N on C's site with added H near the interface of nitrided SiO2 on the polar faces of 4H-SiC, d = 1.4 Å into 4H-SiC, interface 1, 4H-SiC (0001) (Si face)/nitrided SiO2 | HSE06 hybrid DFT (remark: one site in one model; one charge is only metastable; this method missed its lab check) | defect level (0/-1) above E_V of 4H-SiC 3.18 eV | defect level (-1/-2) above E_V of 4H-SiC 3.67 eV